| crystal | space group | case | method | remark | result | lab value |
|---|---|---|---|---|---|---|
| fcc iridium (110) | - | slab thickness = 16.3 Å | PBEsol+SOC | - | D(E) averaged from about 0.2 eV below to about 0.2 eV above EF 1.162 states/eV per atom | - |
| RuIr (112̄0) | P6̄m2 | slab thickness = 4.1 Å | DFT (PBE) | - | D(E) averaged from about 0.2 eV below to about 0.2 eV above EF 1.678 states/eV per atom | - |
| LaScTaNbO8 | I-4 | - | MACE-MPA-0 (machine-learned potential) | - | elastic stiffness c11 202.1 GPa; elastic stiffness c12 135.7 GPa; elastic stiffness c13 83.18 GPa; elastic stiffness c33 164.7 GPa; elastic stiffness c44 14.55 GPa; frequency of the highest optical mode at Γ in the computed cell 774.6 cm^-1 | - |
| Sn₂STe | Cm | - | PET-OMat-S (machine-learned potential) | - | ΔHf -0.34 eV per atom | - |
| zinc blende gallium antimonide (110) | F4̄3m | slab thickness = 8.6 Å | HSE06 hybrid DFT | - | E_vac − E_CBM 3.71 eV | electron affinity 4.06 eV (single crystal, (110) face, photoelectric threshold minus gap) |
| TiSnS₄ | P2/m | 2D slab, 1 layer thick | vdW-DF | - | ΔHf -0.89 eV per atom | - |
| Ti₂VFe₃ | P3̄m1 | - | DFT (PBE) | doubtful: it includes the strain energy of another functional's geometry | ΔHf -0.29 eV per atom | - |
| ferruccite (NaBF4) | Cmcm | (001) surface, 6.9 Å film | HSE06@PBE | - | calculated min. direct gap 10.24 eV | - |
| boron nitride | P6̄m2 | 2D slab, layer count 2 | DFT-LDA | doubtful | E_vac − E_CBM 1.81 eV | BN (cubic, F-43m): electron affinity -0.3 eV |
| Na₃I₂Br (112̄0) | P6̄m2 | slab thickness = 8.6 Å | DFT-LDA | doubtful: it includes the strain energy of another functional's geometry | E_surf 0.23 J m⁻² | - |
| Mo₂S₃Se | P6̄m2 | neutral S vacancy (V_{S}) (site 1 of 3), 36 atoms per supercell | rev-vdW-DF2 | - | mean outward displacement of first-shell atoms from the defect site -0.001 Å; maximum change in position of a host atom 0.084 Å | - |
| Al3GaN4 | P-43m | - | PBEsol+D3(BJ)-ATM | - | average volume per atom 10.5 Å³ per atom | - |